{"compound": "SrCaZn2Cl8", "space_group": "I-4, no. 82", "method": "PBEsol", "ε_∞ (isotropic average)": 3.374, "n_∞ (orientational average)": 1.837, "linear birefringence (e-ray index minus o-ray index)": -0.029}
{"compound": "LaScAl2", "space_group": "Fm-3m", "system": "Y substituting for Sc, 1 in 8", "method": "r²SCAN", "DOS near E_F (about ±0.4 eV) [states/eV per atom]": 0.448}
{"compound": "Y3Pd2Ga3Ge", "space_group": "P-62m", "method": "PET-OMat-S (machine-learned potential)", "shear modulus (VRH average) [GPa]": 31.22, "polycrystalline Young's modulus (Hill) [GPa]": 82.73, "elastic stiffness c11 [GPa]": 123.9, "elastic stiffness c12 [GPa]": 50.15, "elastic stiffness c13 [GPa]": 64.84, "elastic stiffness c33 [GPa]": 101.5}
{"compound": "TaW2MoN4", "space_group": "P-6m2, no. 187", "system": "C_N (next to 3 Mo and 3 W), 1 in 16", "method": "HSE06", "DOS near E_F (about ±0.4 eV) [states/eV per atom]": 0.244}
{"compound": "Y3NiIn3Si2", "space_group": "P31m, no. 157", "system": "Si_i^×, 27-atom cell, from the pure elements", "method": "PET-OMAD-S (machine-learned potential)", "formation enthalpy [eV]": 2.43}
{"compound": "NbW3Se5Te3", "space_group": "P3m1, no. 156", "system": "N_Se (site 3 of 5), 1 in 15", "method": "r²SCAN", "DOS near E_F (about ±0.4 eV) [states/eV per atom]": 0.319}
{"compound": "Pt9Zn2Sn", "space_group": "P4/mmm, no. 123", "system": "Cu_Pt (site 1 of 4), 1 in 18", "method": "r²SCAN", "DOS near E_F (about ±0.4 eV) [states/eV per atom]": 0.619}
{"compound": "AuAlClBr3", "system": "Se_Br (site 2 of 3) in a sheet, 1 in 18", "method": "TASK", "remark": "doubtful", "electron affinity χ [eV]": 5.94}
{"compound": "RuPt14Pd", "space_group": "P4/mmm, no. 123", "system": "Ru_Pt^× (site 1 of 5), 32-atom cell", "method": "PBEsol", "DOS near E_F (about ±0.4 eV) [states/eV per atom]": 1.444}
{"compound": "AuZn", "space_group": "P213, no. 198", "method": "HSE06", "remark": "doubtful", "DOS near E_F (about ±0.2 eV) [states/eV per atom]": 0.219}
{"compound": "Li2SiS3", "space_group": "Cmc21, no. 36", "method": "HSE06", "calculated electronic band gap [eV]": 4.13}
{"compound": "Pb2Ti3O8", "space_group": "C2/m, no. 12", "method": "PBEsol", "transverse sound velocity v_t of the polycrystalline aggregate [km/s]": 2.501, "elastic Debye temperature θ_D [K]": 349.7}
{"compound": "Ti8C3N2", "space_group": "C2/m, no. 12", "system": "Pb_Ti (next to 3 C and 1 N), 1 in 16", "method": "HSE06", "DOS near E_F (about ±0.4 eV) [states/eV per atom]": 0.387}
{"compound": "Hf3Ru2Ni(110) surface", "space_group": "P4/mmm, no. 123", "system": "11.3 Å film", "method": "PBEsol", "work function φ [eV]": 4.34}
{"compound": "Pt7Cu2", "space_group": "P-31m, no. 162", "method": "WC", "DOS near E_F (about ±0.4 eV) [states/eV per atom]": 1.151}
{"compound": "In2AlPSb2", "space_group": "P3m1", "system": "Ga substituting for In (site 3 of 4), 1 in 16", "method": "vdW-DF3-opt2", "calculated energy separation between the highest filled and lowest empty states [eV]": 0.000}